Compound	Symmetry	Case	Theory	Remark	Quadrupole interaction constant eQV_zz/h for zirconium-91 [MHz]
monoclinic zirconia	P21/c	Pd on the Zr site, charge -1, spin 1/2, about C1 symmetry, nucleus: Zr with 7 O at 2.00 to 2.32 Å, 3.94 Å from the atom with the most spin	PBEsol on HSE06 geometries	not checked against measurements	-30.9